Simulation summary

Task: estimate the r2SCAN result for ZrNiBC [P4/nmm].
Answer: ΔHf -0.70 eV/atom

Task: estimate the r2SCAN result for InLiSe2 [No. 166].
Answer: bulk elastic modulus 45 GPa